Simulation summary

DFT-r2SCAN predicts that Ta11PtSi24 [C2] has a shear modulus of 137 GPa and a Young's modulus of elasticity of 331 GPa.
r²SCAN+rVV10 gives Ta2V3Ge [P6_3/mmc] a shear modulus of 73 GPa and a Young's modulus of elasticity of 195 GPa.